clean (110) surface of InP, reaction Zn (adatom) + In (top layer) → Zn (top layer) + In (adatom) (incorporation of an adatom), surface supercell of 1.47 nm² | r²SCAN+rVV10 | average Zn-surface bond length for an adsorbed Zn atom 2.54 Å | average distance from the top-layer Zn atom to its bonded host neighbors 2.32 Å